compound & space group & system & theory & result \\
\hline
cristobalite SiO2(001) & P41212 & slab thickness = 8.6 Å & LDA & mean distance to the nearest neighbour 1.581 Å; distance between the film's outermost nuclei 7.340 Å; shortest distance between two atoms 1.512 Å \\
NbTaO4 & Cm & sheet, 1 layer & PBE+D3(BJ) & mean distance to the nearest neighbour 2.026 Å; height between the outermost atoms 2.381 Å; lattice constant a 2.940 Å; lattice constant b 5.176 Å \\
SiGeC2 & P4/mmm & (110) surface, 6.4 Å film & PBE & mean distance to the nearest neighbour 2.057 Å; distance between the film's outermost nuclei 4.614 Å; shortest distance between two atoms 1.956 Å \\
Ga2S3(11-20) & R-3c & slab thickness = 6.2 Å & PBE & mean distance to the nearest neighbour 2.314 Å; distance between the film's outermost nuclei 5.290 Å; shortest distance between two atoms 2.286 Å \\
InScLa2O6(010) & P21/c & slab thickness = 11.5 Å & PBE & mean distance to the nearest neighbour 2.161 Å; distance between the film's outermost nuclei 10.36 Å; shortest distance between two atoms 2.002 Å \\
ilmenite NbLiO3(0001) & - & slab thickness = 14.2 Å & PBEsol & mean distance to the nearest neighbour 1.922 Å; distance between the film's outermost nuclei 12.45 Å; shortest distance between two atoms 1.882 Å \\
InSc5N6(100) & C2/m & slab thickness = 6.8 Å & PBE & mean distance to the nearest neighbour 2.229 Å; distance between the film's outermost nuclei 4.637 Å; shortest distance between two atoms 2.204 Å \\
ZnCu & - & (110) thin film, approximately 8 Å thick, with Ti on the outermost Cu sites & PBE & mean distance to the nearest neighbour 2.659 Å; height between the outermost atoms 7.810 Å; distance from a replaced site to the nearest atom of the rest of the film 2.672 Å \\
SnO2 & - & (100) film, about 7 Å thick, with Se for the outermost O & PBE & mean distance to the nearest neighbour 2.195 Å; height between the outermost atoms 8.587 Å; distance from a replaced site to the nearest atom of the rest of the film 2.552 Å \\
beta-tin Si(001) & I41/amd & slab thickness = 7.2 Å & PBEsol & mean distance to the nearest neighbour 2.435 Å; distance between the film's outermost nuclei 6.450 Å; shortest distance between two atoms 2.409 Å \\
BaS2(010) & C2/c & slab thickness = 7.2 Å & PBE & mean distance to the nearest neighbour 2.453 Å; distance between the film's outermost nuclei 5.511 Å; shortest distance between two atoms 2.112 Å \\
GaAl4P3As2 & Imm2 & (100) surface, 7.9 Å film & PBE & mean distance to the nearest neighbour 2.373 Å; distance between the film's outermost nuclei 6.614 Å; shortest distance between two atoms 2.335 Å \\